Calculated properties

- AgCuAl3 in P3m1: PET-OMat-S (machine-learned potential) Hill-averaged shear modulus G_H 20.98 GPa, polycrystalline Young's modulus (Hill) 58.31 GPa, C11 131.0 GPa, C12 81.49 GPa, C13 56.44 GPa, C33 143.9 GPa